Calculated properties

Compound & Space group & Case & Method & Remark & Result \\
\hline
amorphous HfO2 with 6.7 OH per nm² & - & surface O atom (bonded to H and Hf, and to Al of the adsorbate; donating an H bond to O; 1.1 Å below the adsorbate-free surface's top heavy atom) beside intact adsorbed AlMe2Cl, coverage 0.84 per nm² & r2SCAN on r2SCAN+rVV10 geometries & one small patch, and a learned potential made the glass & Bader charge of O (ground state) -1.56 e; Bader charge of O (with the core hole, counting its charge) -0.95 e \\
rutile titanium(IV) oxide & - & Ti-site vacancy, charge -4, atom: O with 2 Ti at 1.80 to 1.81 Å, 2.1 Å from the defect & r²SCAN & - & Bader charge of O (ground state) -1.03 e; change in the Bader charge of O (from the perfect crystal) 0.14 e \\
wurtzite zinc monoxide & P6$_3$mc & N interstitial, charge +3, atom: O with 1 N at 1.28 Å and 1 Zn at 2.16 Å, 1.3 Å from the defect & r²SCAN & metastable, as the same atoms form a lower defect & Bader charge of O (ground state) -0.70 e \\
indium gallium zinc oxide & P2/m & Sn dopant on an In site neighboring a Zn-site vacancy, Ga and Zn ordered in rows, charge -1, on the In site with 6 O at 2.17 to 2.23 Å, atom: O with 2 Ga at 1.84 Å and 1 Zn at 2.12 Å, 2.1 Å from the defect & r²SCAN & - & Bader charge of O (ground state) -1.27 e; change in the Bader charge of O (from the perfect crystal) 0.03 e \\
β-Si$_3$N$_4$(0001) (6.0 NH$_2$/nm², 6.0 NH/nm²) & - & O atom (in O2; bonded to O) of reacted O3 (split into O2 (on Si) and H2NO (with NH2 from the slab, with no bond to the surface)), coverage 0.67 × 10¹⁴ cm⁻² & r2SCAN on r2SCAN+rVV10 geometries & other products may be lower; less sure, as electrons probably drifted into a level that the hole pulls down & Bader charge of O (with the core hole, counting its charge) -0.15 e; adsorbate's gain of Bader electrons with the core hole (which overstates the charge transfer) 0.53 \\
(0001)-oriented crystalline SiO$_2$ (α-quartz) with 9.7 geminal surface hydroxyls per nm² & - & surface O atom (bonded to H and Si, and to Al of the adsorbate; donating an H bond to O; 0.1 Å above the adsorbate-free surface's top heavy atom) beside intact adsorbed AlEt3, coverage 0.70 × 10¹⁴ cm⁻² & r2SCAN on r2SCAN+rVV10 geometries & - & Bader charge of O (ground state) -1.56 e; Bader charge of O (with the core hole, counting its charge) -0.95 e \\
cubic yttrium(III) oxide & Ia$\bar{3}$ & H interstitial, charge +1, atom: O with 1 H at 0.99 Å, 4 Y at 2.36 to 2.68 Å and 1 O at 2.74 Å, 1.0 Å from the defect & r²SCAN & - & Bader charge of O (ground state) -1.45 e; change in the Bader charge of O (from the perfect crystal) 0.02 e \\
cubic indium sesquioxide & - & Y dopant on an In site, charge 0, on the In site with 6 O at 2.13 to 2.23 Å, atom: O with 3 In at 2.16 to 2.24 Å and 1 Y at 2.20 Å, 2.2 Å from the defect & r²SCAN & - & Bader charge of O (ground state) -1.33 e; change in the Bader charge of O (from the perfect crystal) -0.04 e \\
Ru(0001), with a quarter layer of O in hcp hollows (2×2) & - & surface O atom (bonded to Ru, and to C of the adsorbate; 0.9 Å above the adsorbate-free surface's top heavy atom) beside intact adsorbed thiophene, coverage 0.99 per nm² & r2SCAN on r2SCAN+rVV10 geometries & partly dissociated, with a bond stretched by over 18%; a bond of the surface opens & Bader charge of O (ground state) -1.12 e; Bader charge of O (with the core hole, counting its charge) -0.72 e \\
monoclinic HfO2(010) between Mo(110) electrodes with 5.6 more O per nm² & - & O atom (bonded to 2 Hf at 2.23 to 2.28 Å and 3 Mo at 2.27 to 2.47 Å; 1.6 Å into the monoclinic HfO2(010) from the electrode's outer plane) in a stack & r²SCAN & one small model of the interface & Bader charge of O (ground state) -1.33 e; gain of electrons on the atom with a core hole (in the bands within about 1 eV of the Fermi level) -0.01 \\
clean α-Al$_2$O$_3$(0001) surface & - & surface O atom (bonded to 3 Al, and to Ti of the adsorbate; 0.1 Å below the adsorbate-free surface's top heavy atom; O-Al 1.79 to 1.98 Å, O-adsorbate Ti 2.19 Å) beside intact adsorbed TiCl4, coverage 0.73 × 10¹⁴ cm⁻² & r2SCAN on r2SCAN+rVV10 geometries & partly dissociated, with a bond stretched by over 18% & Bader charge of O (ground state) -1.57 e; Bader charge of O (with the core hole, counting its charge) -0.94 e \\
clean NiSi(010) surface (indexed in Pnma with b as the shortest axis) & - & O atom (in OH; bonded to H, and to Si of the surface) of reacted CF3COOH (split into OH (on Si) and C2F3O (on Ni and Si)), coverage 0.89 × 10¹⁴ cm⁻² & r2SCAN on r2SCAN+rVV10 geometries & the thin slab distorts; the surface is metastable, as it has a lower form; other products may be lower & Bader charge of O (ground state) -1.47 e; Bader charge of O (with the core hole, counting its charge) -0.91 e; adsorbate's gain of Bader electrons with the core hole (which overstates the charge transfer) 0.37 \\
gaseous 1-methoxy-2-methyl-2-propanol (Hmmp) & - & O atom (bonded to H and C), isolated molecule & r2SCAN on r2SCAN+rVV10 geometries & - & Bader charge of O (ground state) -1.15 e; Bader charge of O (with the core hole, counting its charge) -0.78 e \\
Si-terminated bare CoSi$_2$(111) surface (outermost trilayer Si-Co-Si) & - & O atom (in CO; bonded to C) of reacted Co(CO)3(NO) (split into C2CoNO3 (on Co and Si) and CO (on Co)), coverage 0.91 × 10¹⁴ cm⁻² & r2SCAN on r2SCAN+rVV10 geometries & other products may be lower & Bader charge of O (ground state) -1.15 e; Bader charge of O (with the core hole, counting its charge) -0.72 e; adsorbate's gain of Bader electrons with the core hole (which overstates the charge transfer) 0.97 \\
gaseous tricarbonyl(nitrosyl)cobalt (Co(CO)3(NO)) & - & O atom (bonded to C; one of 3 alike), isolated molecule & r2SCAN on r2SCAN+rVV10 geometries & - & Bader charge of O (ground state) -1.14 e; Bader charge of O (with the core hole, counting its charge) -0.66 e \\
clean rutile SnO$_2$(110) & - & O atom (in ClMoO2; bonded to Mo) of the adsorbed product of the step MoO2Cl2 → MoO2Cl* + Cl*, coverage 0.78 × 10¹⁴ cm⁻² & r2SCAN on r2SCAN+rVV10 geometries & the product may have lower forms; less sure, as electrons probably drifted into a level that the hole pulls down & Bader charge of O (with the core hole, counting its charge) -0.45 e; adsorbate's gain of Bader electrons with the core hole (which overstates the charge transfer) 0.48 \\
monoclinic ZrO$_2$(001) after fluorination, with 7.5 F atoms/nm² in bridge sites & - & surface O atom (bonded to 3 Zr; 1.8 Å below the surface's top heavy atom; one of 4 alike) & r2SCAN on r2SCAN+rVV10 geometries & - & Bader charge of O (ground state) -1.32 e; Bader charge of O (with the core hole, counting its charge) -0.81 e \\
bare Ir(111) & - & O atom (bonded to C; O-C 1.14 Å; one of 3 alike) of intact adsorbed Mo(CO)6, coverage 0.98 per nm² & r2SCAN on r2SCAN+rVV10 geometries & at best metastable, as a reacted form is lower & Bader charge of O (ground state) -1.11 e; range of the initial-state O 1s shifts over the like atoms (highest less lowest) 0.11 eV \\
clean Mo(110) surface & - & O atom (in C5MoO5; bonded to C, and to 3 Mo of the surface) of the adsorbed product of the step Mo(CO)6 → Mo(CO)5* + CO*, coverage 0.89 × 10¹⁴ cm⁻² & r2SCAN on r2SCAN+rVV10 geometries & the product may have lower forms & Bader charge of O (ground state) -1.18 e; Bader charge of O (with the core hole, counting its charge) -0.79 e; adsorbate's gain of Bader electrons with the core hole (which overstates the charge transfer) 0.80 \\
rhombohedral LaAlO3 & R-3c & vacancy of La next to interstitial H, charge -2 & r²SCAN & - & Bader charge of O (one atom 1.6 Å from the defect's centre) -1.49 e; Bader charge of O (mean over 4 atoms 2.6 Å from the defect's centre) -1.55 e; Bader charge of O (mean over 2 atoms 2.8 Å from the defect's centre) -1.55 e; Bader charge of Al (mean over 2 atoms 2.8 Å from the defect's centre) 2.51 e; Bader charge of O (mean over 4 atoms 3.1 Å from the defect's centre) -1.56 e; Bader charge of La (one atom 3.3 Å from the defect's centre) 2.15 e \\
Si0.5Ge0.5(100)-(2×1), with one H on each dimer atom & - & O atom (in C3H7O; bonded to C, and to Si of the surface) of reacted acetone (turned into C3H7O (with H from the slab, on Si)), coverage 0.82 per nm² & r2SCAN on r2SCAN+rVV10 geometries & one random arrangement of the alloy; other products may be lower & Bader charge of O (ground state) -1.39 e; Bader charge of O (with the core hole, counting its charge) -0.81 e; adsorbate's gain of Bader electrons with the core hole (which overstates the charge transfer) 0.22 \\
ordered Hf$_{0.5}$Zr$_{0.5}$O$_2$ & Pc & F dopant on an O site neighboring an O-site vacancy, polar o-phase, Hf/Zr on alternating (001) planes, q = -3, at sites O (2 Hf at 2.04–2.13 Å, 1 Zr at 2.17 Å) and O (2 Zr at 2.04–2.16 Å, 1 Hf at 2.13 Å) & r²SCAN & - & Bader charge of O (one atom 3.2 Å from the defect's centre) -1.37 e; Bader charge of O (one atom 3.3 Å from the defect's centre) -1.30 e; Bader charge of Hf (one atom 3.4 Å from the defect's centre) 2.66 e; Bader charge of O (one atom 3.4 Å from the defect's centre) -1.35 e; Bader charge of O (mean over 2 atoms 3.5 Å from the defect's centre) -1.33 e; Bader charge of Hf (one atom 3.5 Å from the defect's centre) 1.88 e \\
bare Ge(100), with buckled dimers (p(2×2)) & - & O atom (in ClMoO2; bonded to Mo) of the adsorbed product of the step MoO2Cl2 → MoO2Cl* + Cl*, coverage 0.78 per nm² & r2SCAN on r2SCAN+rVV10 geometries & the product may have lower forms; less sure, as electrons probably drifted into a level that the hole pulls down & Bader charge of O (with the core hole, counting its charge) -0.57 e; adsorbate's gain of Bader electrons with the core hole (which overstates the charge transfer) 0.62 \\
clean TiN(100) slab & - & O atom (bonded to C; 6.2 Å above the adsorbate-free surface's top heavy atom) of intact adsorbed Mo(CO)6, coverage 0.86 × 10¹⁴ cm⁻² & r2SCAN on r2SCAN+rVV10 geometries & a charge-transfer final state, so the main line may lie higher & Bader charge of O (with the core hole, counting its charge) -0.74 e; adsorbate's gain of Bader electrons with the core hole (which overstates the charge transfer) 0.95 \\